Computed values

formula; symmetry; method; density [g/cc]; decomposition energy (negative if stable) [meV per atom]
Mn2FeO3; Immm; r²SCAN+U; 5.53; 22